DFT results

r2SCAN meta-GGA gives an O atom (bonded to 2 In and 2 Ga; 3.45 Å from the defect) at an O vacancy (charge +2; the missing O was bonded to 3 In and 1 Zn; nearest metals In at 2.2 Å, In at 2.4 Å, Zn at 2.5 Å, In at 2.5 Å and Zn at 3.1 Å) in InGaZnO$_{4}$ in the amorphous phase (remark: such values missed their lab check; a learned potential made the glass) a quadrupole coupling C_Q of ¹⁷O of -1.97 MHz and a field-gradient asymmetry η of 0.73.